Computed values

Calculations on HBr-adsorbed α-quartz SiO2(0001) (1.4 molecules/nm², initially bare with Si–O–Si termination) (1.44 nm^2 surface supercell) with r²SCAN+rVV10 (remark: a rebuilt layer, which a real surface needn't reach) yield a change in vacuum level on surface modification, aligned to the potential in the slab interior of -0.27 eV.

Calculations on a C atom (bonded to H and 2 C, and to 2 Ir of the surface) of intact adsorbed RuCp2 on bare Ir(111) (coverage 0.98 per nm²) with r²SCAN on r²SCAN+rVV10 geometries (remark: partly dissociated, with a bond stretched by over 18%; at best metastable, as a reacted form is lower) yield a ground-state Bader charge of C of -0.18 e, a net Bader charge of the core-ionized carbon atom, core-hole charge included of -1.07 e and a screening electrons gained by the adsorbate with the core hole (Bader count, which overstates charge transfer) of 0.93.

With LDA on r²SCAN+rVV10 geometries, we obtain for a vacuum-separated ZrO2 (-111) slab containing 6 cation layers and constructed from the monoclinic structure (space group P21/c) (bare, doped with 1 La for Zr and 1 interstitial H per 44 Å² cell, dopants in the outermost cation layer) (remark: the same calculation in r2SCAN+rVV10 missed its lab check) an E_seg vs. slab center (negative favors segregation) of -2.389 eV per La.

With DFT-PBEsol, we obtain for strontium-doped Hf0.5Zr0.5O2 in the polar Pca2_1 phase, Sr on 3.12% of cation sites with compensating V_O on 1.56% of O sites ((111) thin film under -1% epitaxial strain, equal biaxial, one Zr16Hf15SrO63 SQS supercell, single-domain, Cartesian 1 along the longest lattice vector of the polar cell, 3 along +P with fluorite as the zero of polarization) (remark: not checked against measurements) a piezoelectric tensor element e33 of -1.60 C/m2, a piezoelectric tensor element e31 of -1.21 C/m2, a piezoelectric tensor element e32 of -1.69 C/m2, a piezoelectric tensor element e15 of -0.18 C/m2 and a piezoelectric tensor element e24 of 0.67 C/m2.